DFT results

DFT-PBEsol gives Heusler MnCo2Sb (space group Fm-3m) a density of states within about 0.4 eV of the Fermi level of 0.715 states/eV per atom, a spin polarisation near the Fermi level of -39.27 % and a largest spin moment on one atom of 3.413 μB.
hybrid DFT (HSE06) predicts that the (100) surface plane of Au₂Ag₂SnBi (space group No. 107) (8.3 Å film) has a density of states within about 0.2 eV of the Fermi level of 0.345 states/eV per atom.
DFT-PBEsol gives Ti substituting for Nb in Ta2NbSb (space group P42/mmc) (1 in 8) a density of states within about 0.4 eV of the Fermi level of 0.672 states/eV per atom.
DFT-PBEsol predicts that the (100) surface plane of Ti₂VO₄ (space group No. 43) (9.5 Å film) has a work function of 3.96 eV.
r²SCAN+D3(BJ)-ATM predicts that the (100) surface plane of CdZn₂STe₂ (space group No. 119) (8.4 Å film) has an ionization energy of 5.35 eV.
DFT-PBEsol predicts that the (101) surface plane of CoNi₅ (space group No. 123) (11.9 Å film) has a net moment of 0.84 μB/atom.
DFT-PBEsol predicts that Mg₅Bi (space group No. 189) has a volume of 23.8 Å³/atom.
optPBE-vdW predicts that Se substituting for O (site 2 of 3) in Ba6O5F (space group C2/m) (1 in 15) has a density of states within about 0.4 eV of the Fermi level of 0.200 states/eV per atom.